DFT results

Formula	Space group	Case	Functional	Remark	Result	lab value
In2Al2P3Sb	Cmm2	in the In2Ga2P3Sb lattice	PBEsol	-	theoretical VBM–CBM gap 0.35 eV	-
Pb2HfTiO6	R3m	-	PBE	-	orientationally averaged effective hole mass (harmonic average) 0.610 mₑ	-
V3CrO4F4	Ama2	-	r²SCAN	-	total magnetic moment per atom 0.75 μB per atom	-
InGaN2	P-4m2	-	GFN1-xTB (tight binding)	-	V/N 14.8 Å^3/atom	-
face-centered cubic Pb	-	external pressure of 3 GPa	PBEsol	-	length of lattice vector a 4.846 Å; calculated density 12.10 g/cc; nearest-neighbor distance averaged over all atoms 3.427 Å; shortest Pb–X distance (X in the first shell) 3.427 Å; distance from Pb to its farthest first-shell neighbor 3.427 Å; volumetric strain -5.318 %	Pb (Fm-3m) at ambient pressure: a = 4.949 Å (293 K); Pb (cubic close-packed, Fm-3m) at ambient pressure: density = 11.3 g/cm³
rhombohedral perovskite RbGeI3	-	under biaxial strain of -1.5% in the (10-10) plane	HSEsol	-	theoretical VBM–CBM gap 0.37 eV	-
Ge2WO5	C2/m	-	PET-MAD-S 1.6 (machine-learned potential)	-	lowest zone-center optical phonon frequency (negative if imaginary) 44.79 cm-1	-
Mo2SSe2Te	P3m1	-	GW (G0W0@PBE)	-	theoretical VBM–CBM gap 0.93 eV	-
MgHfO3	P4mm	-	PBE+D3(BJ)	doubtful	orientationally averaged effective hole mass (harmonic average) 1.799 mₑ	-
In2GaAlO6	P-6m2	-	r²SCAN	-	Debye temperature from elastic constants 562.5 K	-
Hf2Nb2CrN5	I4/mmm	-	r²SCAN	-	total magnetic moment per atom 0.25 μB per atom	-
K2GeF6	P-3m1	-0.5% uniaxial strain along [0001]	HSE06@PBE	-	theoretical lowest direct bandgap 8.480 eV	-
MgZn5O6	Cm	under biaxial strain of -2.4% in the (001) plane	rigid-ion Morse (force field)	-	V/N 11.5 Å^3/atom	-
ZrTe2	-	2D sheet	HSEsol	doubtful: this k-mesh is coarse for a metal	work function Φ 4.91 eV	-
SrCaMg4Sb4	P2/m	-	PET-OMat-S (machine-learned potential)	without LO-TO splitting	maximum zone-center phonon frequency (no LO-TO splitting) 255 cm-1	-
2H-PbI2	P-3m1	under biaxial strain of -1.2% in the (0001) plane	HSE06@PBE	-	theoretical lowest direct bandgap 2.802 eV	unstrained PbI2 (hexagonal, P-3m1): band gap = 2.3 eV (300 K, direct)
Nb2W2S5TeSe2	Pm	[010]–[100] shear strain: +2.25%	PBE+D3(BJ)	-	density of states within about 0.4 eV of the Fermi energy 0.340 states/eV per atom; strain energy Es 2.066 meV atom⁻¹; shear stress τ 1.467 GPa	-
BaCaZr2O6	P4/mmm	in the BaSrZr2O6 lattice	PBE	-	nearest-neighbor distance averaged over all atoms 2.261 Å; average distance from the Ca site to its 12 nearest neighbors 2.931 Å	-
HfPtSe4	P2/m	under biaxial strain of -1% in the (100) plane	PET-OMAD-S+D3(BJ) (machine-learned potential)	-	V/N 20.5 Å^3/atom	-
HfZrNbN3	Imm2	+1% [100] uniaxial strain	PET-MAD-S 1.6 (machine-learned potential)	-	strain energy Es 0.820 meV atom⁻¹; uniaxial stress (tension positive) 2.322 GPa	-
HfCrSb2	P-3m1	+2% biaxial strain in the (0001) plane	PBEsol	-	density of states within about 0.4 eV of the Fermi energy 0.590 states/eV per atom; largest atomic spin magnetic moment 2.664 μ_B; strain energy Es 4.925 meV atom⁻¹; mean biaxial stress (tension positive) 1.728 GPa	-
Hf2ZrGeO8	R3m	-	r²SCAN	-	V/N 10.4 Å^3/atom	-
HfZr2SiS8	Pmm2	-	PBE	-	theoretical VBM–CBM gap 0.00 eV	-
In2PAs	Pmn21	+0.75% shear strain between [010] and [001]	HSE06	-	theoretical VBM–CBM gap 0.91 eV	-
TiSi3O8	R3m	-	LDA	-	calculated density 1.977 g/cc; nearest-neighbor distance averaged over all atoms 1.613 Å; length of lattice vector a 5.324 Å; lattice parameter c 26.70 Å; average distance from the Ti site to its 4 nearest neighbors 1.766 Å	-
YMo4N5	P4/mmm	+1.5% uniaxial strain along [001]	PET-OMAD-S (machine-learned potential)	-	strain energy Es 1.648 meV atom⁻¹; uniaxial stress (tension positive) 2.050 GPa	-
MnFe2Co2Ni7	Amm2	(001) plane strained biaxially by -3.6%, remaining dimensions unchanged	SevenNet-0 (machine-learned potential)	-	strain energy Es 34.55 meV atom⁻¹; mean biaxial stress (tension positive) -15.84 GPa	-
HfRu2IrO8	Pmmm	+1.5% biaxial strain in the (100) plane	MACE-MPA-0 (machine-learned potential)	-	V/N 11.7 Å^3/atom	-
HoBi	Fm-3m	+1.5% shear strain between [110] and [001]	PBEsol	-	total magnetic moment per atom 1.86 μB per atom	-
AlMoN2	P-3m1	external pressure of 3 GPa	PBEsol	-	volumetric strain -0.941 %	-
alpha-Ti3C2Si	-	-0.5% [1-100] uniaxial strain	r²SCAN	-	density of states within about 0.4 eV of the Fermi energy 0.302 states/eV per atom; strain energy Es 0.352 meV atom⁻¹; uniaxial stress (tension positive) -1.738 GPa	-
SnSi2Ge3	Cm	Imm2 order	r²SCAN	-	relative energy E_rel (reference: Cc ordering) 2.992 meV atom⁻¹	-